Calculated properties

Q: What does transition-state theory on r2SCAN+rVV10 give for the reaction O-H* + MoF6 → O-MoF5* + HF on beta-Si₃N₄ (0001) with 6.0 OH and 6.0 NH groups per nm² (1.50 nm² cell, gas at 10 Pa) (remark: this method missed its lab check on sticking probabilities; the slab has a lower form)?
A: The log10 of the reverse rate constant in s⁻¹ (250 °C) is 5.3 and the log10 of the reaction probability per collision (250 °C) is -7.3.

Task: estimate the CCSD(T)//ωB97X-D3(BJ) result for the gas-phase electron-impact ion-pair formation B₂Cl₄ + e⁻ → BCl₂⁺ + BCl₂⁻ + e⁻ (parent molecule: diboron tetrachloride) (remark: not checked against measurements).
Answer: thermochemical threshold energy at 0 K 10.22 eV

Task: estimate the HSE06 on r2SCAN geometries result for a Zn atom (bonded to 4 O at 1.87 to 2.15 Å) in amorphous InGaZnO₄ (a-InGaZnO₄) (defect-free, quenched sample 1) (remark: such values missed their lab check; a learned potential made the glass).
Answer: quadrupole coupling C_Q of ⁶⁷Zn 33.4 MHz

Q: What does DFT-PBEsol give for Mo migration by the interstitial mechanism in HfO2 in Pca21 (path: the lowest for long-range travel along one line, charge +2) (remark: a change of spin could lower the barrier; not checked against measurements)?
A: The migration barrier is 2.89 eV.

Task: estimate the r2SCAN+rVV10 result for the reaction Ru(tmm)(CO)3 → Ru(tmm)(CO)2* + CO (Ru(tmm)(CO)3 = tricarbonyl(trimethylenemethane)ruthenium) on amorphous RuO₂ film on Ru(0001) bearing 3.8 OH/nm² (model of the native oxide on Ru) (1.57 nm² cell) (remark: one patch of a glass that a learned potential made; other bonds change too).
Answer: Bader charge of the reacting O atom at the transition state -0.90 e, Bader charge of the reacting Ru atom at the transition state 0.96 e and Bader charge of the reacting C atom at the transition state 0.97 e

Q: What does DFT-r2SCAN give for a free-standing (010) slab, 0.5 nm thick, of NiSi in #62 (3 atomic layers, 300 K, current along [100]) (remark: not checked against measurements)?
A: The ballistic conductance per width (Fermi level shifted by -0.2 eV) is 4.21 G₀/nm, the ballistic conductance per width (Fermi level shifted by -0.1 eV) is 3.76 G₀/nm, the ballistic conductance per width (Fermi level shifted by +0.1 eV) is 4.15 G₀/nm and the ballistic conductance per width (Fermi level shifted by +0.2 eV) is 4.77 G₀/nm.

Q: What does r2SCAN-D4//ωB97X-D3(BJ) give for ion-pair production in the gas phase (e + GeClBr₂ → GeClBr⁺ + Br⁻ + e) (remark: not checked against measurements)?
A: The thermochemical threshold energy at 0 K is 8.07 eV.

Q: What does r2SCAN+rVV10 give for a C atom (in C2H5; bonded to 2 H and C, and to O of the surface) of reacted GaEt3 (split into C2H5Ga (on Ir and O), C2H5 (on O) and C2H5 (on Ir)) on Ir(111) slab with a p(2×2) array of O adatoms in threefold fcc positions (¼ monolayer) (coverage 0.98 per nm²) (remark: other products may be lower)?
A: The shortest bond length C-H is 1.10 Å, the longest bond length C-H is 1.11 Å, the bond length C-C is 1.51 Å, the bond length C-O (to the surface) is 1.43 Å and the height above the adsorbate-free surface's top heavy atom is 1.8 Å.